{"compound": "wurtzite GaN", "space_group": "P63mc", "system": "Mn on Ga's site next to S on N's site, charge 0, Cs symmetry, atom: the defect's S, with 3 Ga and 1 Mn as neighbours", "method": "r2SCAN", "largest wavenumber from the one-atom partial Hessian (rest of the lattice frozen) [cm^-1]": 384, "single-atom vibrational frequency along the axis of intermediate stiffness with all other atoms frozen [cm^-1]": 381, "Einstein wavenumber along the softest principal axis (all other atoms fixed) [cm^-1]": 351}
{"compound": "4H-silicon carbide", "system": "oxygen at the carbon position adjacent to boron at the silicon position, 4H polytype, charge 0, Cs symmetry, atom: the defect's O, with 3 Si as neighbours", "method": "r2SCAN", "largest wavenumber from the one-atom partial Hessian (rest of the lattice frozen) [cm^-1]": 500, "single-atom vibrational frequency along the axis of intermediate stiffness with all other atoms frozen [cm^-1]": 488, "Einstein wavenumber along the softest principal axis (all other atoms fixed) [cm^-1]": 389}
{"compound": "ferroelectric orthorhombic hafnium oxide", "system": "tantalum at the hafnium position adjacent to silicon at the hafnium position, charge -1, C1 symmetry, atom: the defect's Si, with 3 O as neighbours", "method": "r2SCAN", "largest wavenumber from the one-atom partial Hessian (rest of the lattice frozen) [cm^-1]": 443, "single-atom vibrational frequency along the axis of intermediate stiffness with all other atoms frozen [cm^-1]": 395, "Einstein wavenumber along the softest principal axis (all other atoms fixed) [cm^-1]": 361}
{"compound": "m-zirconia", "system": "nitrogen at the oxygen position adjacent to gallium at the zirconium position, charge +3, at a 3-fold site of O, C1 symmetry, atom: the defect's N, with 2 O, 1 Ga and 1 Zr as neighbours", "method": "r2SCAN", "largest wavenumber from the one-atom partial Hessian (rest of the lattice frozen) [cm^-1]": 989, "single-atom vibrational frequency along the axis of intermediate stiffness with all other atoms frozen [cm^-1]": 800, "Einstein wavenumber along the softest principal axis (all other atoms fixed) [cm^-1]": 422}